Calculated properties

polar orthorhombic (Pca21) ZrO2 with Lu on 3.12% of the cation sites and Nb on 3.12% of the cation sites, fully relaxed, one Zr30LuNbO64 SQS, uniform shift-across (SA) switching path through Pbcm, O passing through the cation planes by DFT (PBEsol) (remark: the same calculation in r2SCAN+rVV10 missed its lab check; real films switch at far lower fields) => intrinsic coercive field from the path's steepest slope (forward) 14.6 MV/cm, intrinsic coercive field from the path's steepest slope (backward) 14.8 MV/cm